Calculated properties

Task: estimate the r²SCAN result for the (001) surface of AuRbO (I4/mmm, No. 139) (AuRbO termination above AuRbO, from the bulk band edges).
Answer: ionization energy 3.89 eV

Task: estimate the HSE result for the (210) surface of ordered Mg0.75Hg0.25S (P-43m, No. 215) (a half-occupied layer of Mg termination above S, from the bulk band edges).
Answer: ionization energy 6.81 eV

Task: estimate the HSE result for the (102) surface of MgMnGa4Se8 (P-4) (ending in Se over MgGa2Se3, from the bulk band edges).
Answer: ionization energy 6.69 eV

Task: estimate the r²SCAN+rVV10 result for the (1-11) surface of ordered Sb2Se2.625S0.375 (P-1, No. 2) (4 Se termination above 3 Se, from the bulk band edges).
Answer: ionization energy 5.79 eV

Q: What does HSE give for the (102) surface of BaLa2ZnS5 (I4/mcm) (ending in La over S, from the bulk band edges)?
A: The ionization energy is 5.43 eV.

Q: What does r²SCAN give for the (001) surface of Na2LiAlF6 (P21/c) (ending in F over 2 Na, from the bulk band edges)?
A: The ionization energy is 8.01 eV.

Task: estimate the r²SCAN result for the (100) surface of ordered Cd0.5Zn0.5S (Pmc21, No. 26) (ZnS termination above CdS, from the bulk band edges).
Answer: ionization energy 6.42 eV

Q: What does HSE give for the (21-31) surface of zinc germanate (Zn2GeO4) (R-3, No. 148) (Zn termination above Zn and O, from the bulk band edges)?
A: The ionization energy is 8.31 eV.

Q: What does HSE give for the (100) surface of wurtzite-derived zinc titanium nitride (ZnTiN2 termination above ZnTiN2, from the bulk band edges)?
A: The ionization energy is 5.25 eV.

Q: What does HSE give for the (010) surface of CrInBi2O6 (P21/c, No. 14) (O termination above O and BiO, from the bulk band edges)?
A: The ionization energy is 6.00 eV.

Task: estimate the r²SCAN+rVV10 result for the (110) surface of delta-germanium disulfide (I41/acd, No. 142) (S termination above Ge, from the bulk band edges).
Answer: ionization energy 6.47 eV

Task: estimate the r²SCAN+rVV10 result for the (010) surface of UAgRbS3 (Cmcm, No. 63) (Rb termination above 2 S, from the bulk band edges).
Answer: ionization energy 2.66 eV

Task: estimate the HSE result for the (010) surface of ordered Mg0.5Cd0.5Te (Pmn21, No. 31) (CdTe termination above CdTe, from the bulk band edges).
Answer: ionization energy 5.99 eV

Q: What does r²SCAN+U give for the (10-11) surface of BaMgNiF6 (P-31c) (ending in F over Ba, from the bulk band edges)?
A: The ionization energy is 6.94 eV.

Task: estimate the HSE result for the (010) surface of brannerite-type copper metavanadate (C2/m, No. 12) (a half-occupied layer of CuV2O6 termination above CuV2O6, from the bulk band edges).
Answer: ionization energy 8.48 eV

Q: What does HSE give for the (001) surface of Hf3Ni4Sb4 (I-42m) (ending in half a plane of Ni over HfSb2, from the bulk band edges)?
A: The ionization energy is 4.89 eV.